hexagonal gallium(III) nitride, Mo-for-Ga substitution (MoGa), charge +1, spin 1, about C3v symmetry, nucleus: Ga with 4 N at 1.93 to 1.98 Å, 3.24 Å from the atom with the most spin, mean of 6 alike by DD-PBE0 on HSE06 geometries -> ⁶⁹Ga quadrupole coupling constant 13.5 MHz, Voronoi spin population of the atom 0.012 electrons